Simulation summary

Formula & Symmetry & Method & Heat of formation [eV per atom] \\
\hline
Ag1 Ba1 Bi1 S3 & #11 & DFT-PBEsol & -0.94 \\
Na2H2Cl3F & Pm & DFT-r2SCAN & -1.58 \\
Ba1 Ca2 Pt1 Sr1 & #123 & DFT-PBEsol & -0.39 \\
Cs1 I1 K2 O1 & #123 & SevenNet-l3i5 (machine-learned potential) & -1.27 \\